cubic Sc4C3 in I-43d, No. 220 / DFT (r2SCAN) / crystallographic density D_x: 3.84 g/cm3 / ΔE vs. competing phases: -46 meV/atom / cohesive energy E_c: 6.21 eV per atom
tetragonal AgCdInSiP2S2 in P-421m, No. 113 / DFT (r2SCAN) / crystallographic density D_x: 4.43 g/cm3 / ΔE vs. competing phases: 37 meV/atom / cohesive energy E_c: 3.40 eV per atom
orthorhombic Cd5Zn22O27 in Imm2, No. 44 / PBE0 / crystallographic density D_x: 5.92 g/cm3 / ΔE vs. competing phases: 29 meV/atom
hexagonal Na6MnO4 in P63mc, No. 186 / DFT (r2SCAN) / crystallographic density D_x: 2.89 g/cm3 / ΔE vs. competing phases: 34 meV/atom / cohesive energy E_c: 3.39 eV per atom
Ag2HfO3 in R3c / DFT (r2SCAN) / crystallographic density D_x: 8.18 g/cm3 / ΔE vs. competing phases: 32 meV/atom / cohesive energy E_c: 5.39 eV per atom
hexagonal NaCd12In in P-6, No. 174 / DFT (r2SCAN) / crystallographic density D_x: 7.97 g/cm3 / ΔE vs. competing phases: 44 meV/atom / cohesive energy E_c: 1.17 eV per atom / D(E_F): 0.31 per eV per atom
Ca3YCu4O8 in I4/mmm / DFT (r2SCAN) / crystallographic density D_x: 5.23 g/cm3 / ΔE vs. competing phases: 43 meV/atom / cohesive energy E_c: 5.16 eV per atom / D(E_F): 0.11 per eV per atom
tetragonal Ba2Nb2O5 in P4/mmm, No. 123 / DFT (r2SCAN) / crystallographic density D_x: 6.58 g/cm3 / ΔE vs. competing phases: 159 meV/atom / cohesive energy E_c: 6.21 eV per atom / D(E_F): 0.31 per eV per atom
orthorhombic Sr2LaO3 in Immm, No. 71 / r2SCAN+rVV10 / crystallographic density D_x: 5.94 g/cm3 / ΔE vs. competing phases: 65 meV/atom / cohesive energy E_c: 5.79 eV per atom / D(E_F): 0.25 per eV per atom
orthorhombic Zn(OH)2 in P212121, No. 19 / DFT (r2SCAN) / crystallographic density D_x: 3.15 g/cm3 / ΔE vs. competing phases: -1 meV/atom / cohesive energy E_c: 3.63 eV per atom [experiment: density 3.053 g/cm³ (ε)]
trigonal Ge2Te3 in P-3m1, No. 164 / optB86b-vdW / crystallographic density D_x: 6.40 g/cm3 / ΔE vs. competing phases: 45 meV/atom / D(E_F): 0.45 per eV per atom
rhombohedral Sc2SbTe in R-3m, No. 166 / DFT (r2SCAN) / crystallographic density D_x: 5.51 g/cm3 / ΔE vs. competing phases: 35 meV/atom / D(E_F): 0.53 per eV per atom